Within r2SCAN+rVV10, Ta5Ge3B (P63/mcm) is found to have an elongation of the equilibrium crystal habit of 1.03, a flatness of the equilibrium crystal shape of 1, a dominant facet family's share of the equilibrium crystal shape (ECS) area of 36 %, a ⟨γ⟩_Wulff of 2.39 J/m2, a ΔE_f (5 nm particle) of -0.245 eV atom⁻¹ and a sphericity of the equilibrium crystal shape of 0.97.
Li4TaNb3O12 (R3) was studied in r2SCAN+rVV10, where its magnetization M equals 0.00 μB per atom.
Within r2SCAN+rVV10, Li2ZnSnTe4 (I-42m) (remark: with most of the surface rearranged) is found to have a contribution of {001} to the surface area of the equilibrium crystal shape (ECS) of 11.4 %.
Within r²SCAN, LaGe2 (Cmcm) is found to have a formation energy per atom of -0.64 eV atom⁻¹.
Within r²SCAN, Y5Os2O12 (C2/m) is found to have a crystal density of 6.79 g/cm3, an energy relative to competing phases of 7 meV atom⁻¹ and a cohesive energy of 6.71 eV atom⁻¹.
Cu2InBSe4 (C2) (non-spin-polarized) was studied in r²SCAN, where its V/N equals 20.4 Å3/atom.
SiSeS (P21/c) was studied in optB86b-vdW, where its formation energy per atom equals -0.53 eV atom⁻¹.
Within r2SCAN+rVV10, lisiguangite (BiCuPtS3) is found to have a formation energy per atom of -0.48 eV atom⁻¹.
Within r²SCAN, a Li interstitial in K2NiF4-type Ba2ZrO4 (remark: may include the filling of a band) is found to have a binding energy E_b of one inserted Li atom of -1.89 eV and a single-Li insertion potential of -1.89 V.
spinel Y2CdSe4 (Fd-3m) was studied in r²SCAN, where its V/N equals 28.8 Å3/atom.
Within r²SCAN, NdMgHg(30-31) surface (P-62m) is found to have a surface energy of 1.06 J/m2.
TmPdGa5 (P4/mmm) was studied in r²SCAN, where its V/N equals 18.0 Å3/atom.